crystal & system & functional & remark & s-projected atomic spin population (PAW sphere) [electrons] & atomic p spin population (PAW sphere) [electrons] & d-projected spin population within the atomic PAW sphere [electrons] \\
\hline
reduced-density amorphous InGaZnO4 (ρ = 5.53 g cm⁻³) & Ga atom (neighbours O at 1.80, 1.81 and 1.91 Å; nearest metal Zn at 2.76 Å; 1.65 Å from the defect) with the most spin in its sphere at an O vacancy (charge +1; the missing O was bonded to 1 Ga and 2 Zn; nearest metals Ga at 1.6 Å, Zn at 1.9 Å, Ga at 3.0 Å, Zn at 3.2 Å and Ga at 3.7 Å) & r²SCAN & a learned potential made the glass; this form is never the stable one in HSE06 & 0.067 & 0.092 & 0.011 \\